First-principles data

- Cl impurity at the coincidence-matched Ru(0001)/Ta(110) (bcc) heterointerface, 1 solute per 0.76 nm², 6:5 surface unit cell match, twist angle 19.5°, Ta strain 0.2% and -1.8%: r2SCAN (remark: this method missed its lab check; an idealized interface, with no sites tried inside the Ta; the conductor would break within itself first) change in Griffith work of interfacial separation per solute atom (Rice-Wang, negative if embrittling), solute on the tantalum fracture surface -5.68 eV, change in ideal work of separation per area, solute remaining on the Ta surface -1.20 J m⁻²
- Au segregated to the coincidence interface between Mo(110) and Ru(0001), 1 solute per 1.05 nm², 15:16 surface unit cell match, twist angle 24.7°, Ru strain 3% and 0.9%: RPBE (remark: the same calculation in r2SCAN missed its lab check; an idealized interface, with no sites tried inside the Ru) change in Griffith work of interfacial separation per solute atom (Rice-Wang, negative if embrittling), solute on the molybdenum fracture surface -1.27 eV